Calculated properties

1. rhombohedral strontium lead fluoride SrPbF4 in R-3m, #166, lattice parameters set to SrCaF4 values: PBEsol+D3 computed smallest direct gap 4.849 eV
2. Ba2GaNbO6 in Fm-3m, -1.5% biaxial strain in the (111) plane: TASK computed smallest direct gap 4.230 eV
3. pyrite-type SiN2: hybrid DFT (HSE06) computed smallest direct gap 7.349 eV
4. rhombohedral potassium thallium lead bromide KTlPb2Br6 in R3, #146: r2SCAN+rVV10 computed smallest direct gap 2.947 eV
5. rhombohedral barium hafnium sulfide BaHfS3 in R-3c, #167: hybrid DFT (HSE06) computed smallest direct gap 1.995 eV
6. alpha-AgGaO2 in R-3m, +2.25% shear strain between [1-100] and [11-20]: AM05 computed smallest direct gap 1.841 eV [experiment: unstrained AgGaO2 (β, cristobalite structure, Pna21): band gap 2.18 eV]
7. tetragonal lead gallium niobium oxide Pb2GaNbO6 in I4/m, #87: hybrid DFT (HSE06) computed smallest direct gap 3.720 eV
8. rhombohedral Al5P2As2Sb in R3m, #160: hybrid DFT (HSE06) computed smallest direct gap 1.499 eV, harmonic average of the effective mass of holes over crystal directions 0.289 m₀
9. tetragonal barium selenide Ba2Se3 in I41md, #109: mBJ computed smallest direct gap 1.428 eV
10. tetragonal In2GaP2Sb in I-4m2, #119: hybrid DFT (HSE06) computed smallest direct gap 0.777 eV
11. trigonal BaTlO6I in P312, #149: hybrid DFT (HSE06) computed smallest direct gap 3.401 eV, polycrystalline shear modulus in the Voigt-Reuss-Hill approximation 30.95 GPa, modulus of elasticity (Hill average) 82.19 GPa, c11 162.3 GPa, c12 96.64 GPa, c13 44.20 GPa
12. orthorhombic tungsten oxide WO3 in Pbcm, #57, +1.5% uniaxial deformation along [100], cell otherwise fixed: mTASK computed smallest direct gap 2.317 eV [experiment: unstrained WO3 (P21/c): smallest direct gap 3.5 eV (direct optical gap, photoelectrochemical)]
13. rhombohedral magnesium mercury zinc telluride MgHg2Zn2Te5 in R3m, #160, lattice parameters set to CdHg2Zn2Te5 values: hybrid DFT (HSE06) computed smallest direct gap 1.026 eV
14. monoclinic YLu2F3Br6 in C2/m, #12, -1% uniaxial strain parallel to [001]: CAM-B3LYP+SOC computed smallest direct gap 8.096 eV
15. rhombohedral PbAs2Te4 in R-3m, #166, lattice parameters set to GeAs2Te4 values: r2SCAN+rVV10 computed smallest direct gap 0.615 eV
16. tetragonal Sr2SeH2 in I4/mmm, #139, [110]–[001] shear strain: +2.25%: PBE0 computed smallest direct gap 3.963 eV